Ag$_{3}$InGa$_{2}$S$_{6}$ in C2/m | r2SCAN meta-GGA | theoretical density 4.942 g cm⁻³ | nearest-neighbor distance averaged over all atoms 2.390 Å | a-axis lattice constant 6.367 Å | cell parameter along the b axis 11.03 Å | c 7.673 Å | angle between the a and c axes of the conventional cell 106.1 degrees
ordered ZnS$_{0.25}$Se$_{0.25}$Te$_{0.5}$ in P$\bar{4}$2m | r2SCAN meta-GGA | theoretical density 5.276 g cm⁻³ | nearest-neighbor distance averaged over all atoms 2.460 Å | a-axis lattice constant 5.836 Å | c 5.802 Å | average of the 4 shortest interatomic distances from the Zn site 2.525 Å